DFT results

According to DFT-r2SCAN, Ga3Pt4ZrSr2 (space group P-4m2) has an incompressibility of 93 GPa.

According to r2SCAN+rVV10, cesium sodium yttrium chloride (space group Fm-3m) has an incompressibility of 25 GPa.

According to DFT-r2SCAN, Al10PdLa2 (space group I4/mmm) has an incompressibility of 81 GPa.

According to DFT-r2SCAN, Ni6CoV (space group Amm2) has an incompressibility of 217 GPa.

According to DFT-r2SCAN, FeK2P2S6 (space group P21/c) has an incompressibility of 18 GPa.

According to DFT-r2SCAN, Ru2FeScC (space group P4/mmm) has an incompressibility of 217 GPa.

At the DFT-r2SCAN level, Ni4MgSi2 (space group I4/mcm) shows an incompressibility of 171 GPa.

According to DFT-r2SCAN, NiMoP (space group P-62m) has an incompressibility of 256 GPa.

According to DFT-r2SCAN, Au3Y2Si2 (space group C2/m) has an incompressibility of 115 GPa.

At the r2SCAN+U level, AgNiP4O12 (space group C2/c) shows an incompressibility of 57 GPa.

According to r2SCAN+rVV10, C24H20N4O4 (space group P-1) has an incompressibility of 17 GPa.

According to DFT-r2SCAN, GaCu2Y3 (space group P4/mmm) has an incompressibility of 73 GPa.

At the DFT-r2SCAN level, Pt2PdTi5 (space group P-4m2) shows an incompressibility of 178 GPa.

At the r2SCAN+rVV10 level, GaZn2CuTe4 (space group I-42m) shows an incompressibility of 55 GPa.

At the DFT-r2SCAN level, LaScRuO6 (space group P312) shows an incompressibility of 135 GPa.

At the DFT-r2SCAN level, SrTiNiAs2 (space group I-4m2) shows an incompressibility of 71 GPa.

According to DFT-r2SCAN, AuTi2C (space group P63/mmc) has an incompressibility of 172 GPa.

At the DFT-r2SCAN level, Sn3Ni2La3 (space group Cmcm) shows an incompressibility of 70 GPa.

According to DFT-r2SCAN, CsCl-type CdAu has an incompressibility of 107 GPa.

According to DFT-r2SCAN, AlRuFeTa (space group F-43m) has an incompressibility of 247 GPa.

According to DFT-r2SCAN, SnInAu3 (space group Pmmn) has an incompressibility of 86 GPa.

According to r2SCAN+rVV10, HfLa2CaAs4 (space group P2/m) has an incompressibility of 78 GPa.

According to DFT-r2SCAN, sodium hexanitroiridate(III) (space group R-3m) has an incompressibility of 38 GPa.

At the DFT-r2SCAN level, Y3Mg3ZnAl2 (space group P-62m) shows an incompressibility of 59 GPa.